HSE06 gives a slab model of the (101) surface of VPd3Cu2 (thickness ≈ 13 Å, indexed as {301} in the underlying tetragonal cell, Zn substituted for the outermost Cu) a computed energy band gap of 0.00 eV.
PBEsol gives the Mg3Pd4Al2(0001) surface in #164 (8.4-Å-thick slab) a computed energy band gap of 0.00 eV.